When Cr8PaTiSn7As7O48 (C2) is calculated with r2SCAN+U, the energy above the lowest-energy combination of other phases is 44 meV per atom.